First-principles data

- monoclinic ordered Mg₀.₂₅Cd₀.₇₅Se₀.₅Te₀.₃₇₅S₀.₁₂₅ [Cm]: LAK (remark: doubtful: it includes the strain energy of another functional's geometry) ΔH_mix relative to MgCd₃Se₂Te₂ (Pm) and MgCd₃Se₂S₂ (Pm) 7.930 meV atom⁻¹